1. Hf2Sn2PtSe10 (Cm), sheet, 2 layers: rev-vdW-DF2 electron affinity 5.1 eV